According to RPBE//rev-vdW-DF2, the reaction CHCHC(O)CHC* → CCHC(O)CHC* + H* on Ru(0001) has an intrinsic activation energy of the surface step, from the adsorbed reactant of 0.28 eV.